r²SCAN+rVV10 on rescaled PBEsol geometries run on Rh in No. 225, (5 5 -1) free surface, vicinal to (110), no surface reconstruction (remark: not checked against measurements; run without spin, though a magnetic state lies lower) finished: work function φ = 4.71 eV